Simulation summary

La on Hf's site next to Sc on Hf's site in HfO2 (space group Pca21) was studied in HSE06 hybrid DFT (remark: the host may rearrange around La_Hf–Sc_Hf(+1); the host may rearrange around La_Hf(+1)), where its binding energy Eb for La_Hf• + Sc_Hf× ⇌ (La_Hf–Sc_Hf)• (positive if bound) equals 1.00 eV. Within PBE0, C on O's site next to Hf on Zr's site in monoclinic ZrO2 (space group P21/c) is found to have a binding energy Eb for C_O••• + Hf_Zr× ⇌ (C_O–Hf_Zr)••• (positive if bound) of -0.05 eV, a binding energy Eb for C_O• + Hf_Zr× ⇌ (C_O–Hf_Zr)• (positive if bound) of 0.01 eV and a binding energy Eb for C_O′′ + Hf_Zr× ⇌ (C_O–Hf_Zr)′′ (positive if bound) of -0.04 eV. The fluorine–phosphorus complex (F_i–P_Si) in quartz (SiO2) (space group P3221, trigonal) was studied in HSE06 hybrid DFT (remark: F_i(+1) can rearrange into a lower defect; F_i can rearrange into a lower defect), where its binding energy Eb for p-type limit, EF = Ev (positive if bound) equals -0.85 eV. The phosphorus–manganese complex (P_N–Mn_Ga) in GaN was studied in HSE06 hybrid DFT, where its binding energy Eb for p-type limit, EF = Ev (positive if bound) equals 0.73 eV, its binding energy Eb for EF = Ev + Eg/2 (positive if bound) equals 0.69 eV, its binding energy Eb for n-type limit, EF = Ec (positive if bound) equals -0.03 eV and its binding energy Eb for neutral defects (positive if bound) equals 0.69 eV.